Computed values

Crystal  Symmetry  Theory  Remark  Highest zone-center phonon frequency [cm-1]
Cu2CdSiTe2Se2  Fmm2  r2SCAN+rVV10  without LO-TO splitting  382
C2H4Cl2Pt  P-1  r2SCAN+rVV10  without LO-TO splitting  3231
CaAgRuF6  P4_2nm  r²SCAN  has imaginary modes; without LO-TO splitting  545
ZrSnO4  Cmmm  r²SCAN  without LO-TO splitting  765